{"formula": "H2 adsorbed on amorphous InGaZnO4 with 6.9 OH per nm²", "case": "coverage 0.86 per nm², intact", "xc": "RPBE-D3//r2SCAN+rVV10", "remark": "not checked against measurements; one small patch, and a learned potential made the glass; the surface is metastable, as it has a lower form", "E_ads (negative for stable adsorption) [eV]": -0.14}
{"formula": "single Mo adatom on α-cristobalite SiO2(101) with 4.9 single silanols per nm²", "case": "prior to any reaction with the substrate", "xc": "rev-vdW-DF2", "remark": "the same calculation in r2SCAN+rVV10 missed its lab check; rests on an intact structure that is metastable against reacting with the surface", "atomic binding energy to the surface, referenced to the atom in vacuum (positive if bound) [eV]": 0.34}